According to HSE06, a Si monovacancy in the vicinity of the Si0.75Ge0.25(110)/SiO2 interface with Si0.75Ge0.25 biaxially strained to the Si lattice parameter (depth in Si0.75Ge0.25 = 2.9 Å relative to interface 1, first-shell neighbours 2×Ge, 2×Si) (remark: one site in one model; includes a wider rearrangement of the stack; its rebonding leaves an atom further out short of a bond; not converged with the cell's size; this method missed its lab check) has an energy of the 0/-2 transition level relative to the valence-band edge of Si0.75Ge0.25 of 0.74 eV, an Ec − E(0/-2), Si0.75Ge0.25 of 0.15 eV, a defect level (0/-2) above EV of a-SiO2 of 4.56 eV and a separation between the amorphous SiO2 conduction-band edge and the 0/-2 trap level, EC − Et of 2.91 eV.